DFT results

At the r2SCAN+rVV10 level, the (310) monoclinic TiNb2 surface [P21/m] shows a work function Φ of 4.64 eV.

At the DFT (PBEsol) level, hexagonal DyNbB4 [P6/mmm] shows a mean atomic volume of 10.2 Å^3/atom.